DFT results

We ran PET-OMAD-S (machine-learned potential) on Al5N4P (space group Imm2) and found that its lowest zone-center optical phonon frequency (negative if imaginary) is 160.9 1/cm.
When WZ indium(III) phosphide is calculated with GFN1-xTB (tight binding), the lowest zone-center optical phonon frequency (negative if imaginary) is 46.25 1/cm.
We ran HSE06+D3 on 1T-HfSe2 (space group P-3m1) (+1.6% uniaxial strain along [1-100]) and found that its lowest zone-center optical phonon frequency (negative if imaginary) is 103.8 1/cm.
When dicobalt silicide (space group Fm-3m, cubic) (keeping the Ir2Si lattice) is calculated with MACE-MPA-0 (machine-learned potential), the lowest zone-center optical phonon frequency (negative if imaginary) is 142.3 1/cm.
We ran r2SCAN+rVV10 on NbTi4S5Se5 (space group P3m1, trigonal) and found that its lowest zone-center optical phonon frequency (negative if imaginary) is 17.05 1/cm.
When gamma′-Ni3Al (space group Pm-3m) is calculated with SOGGA, the lowest zone-center optical phonon frequency (negative if imaginary) is 220.1 1/cm.
When Ir2SrAs2 (space group I4/mmm, tetragonal) is calculated with PET-MAD-S 1.6 (machine-learned potential), the lowest zone-center optical phonon frequency (negative if imaginary) is 85.19 1/cm.
When AlNi6Si (space group P4/mmm, tetragonal) is calculated with PET-OMat-S (machine-learned potential), the lowest zone-center optical phonon frequency (negative if imaginary) is 141.7 1/cm.